crystal & symmetry & method & volume [Å³ per atom] \\
\hline
Na4BaAs2 & R-3m & DFT (r2SCAN) & 26.9 \\